Simulation summary

With r2SCAN+rVV10, we obtain for V2Ho5O12 [C2/m] a density of 7.90 g/cm^3 and a decomposition energy (negative if stable) of -6 meV/atom. With r2SCAN+rVV10, we obtain for La3Sb2S [P-3m1] a density of 6.09 g/cm^3, a decomposition energy (negative if stable) of 31 meV/atom, an atomization energy per atom of 5.36 eV atom⁻¹ and a DOS at the Fermi level of 0.35 per eV per atom.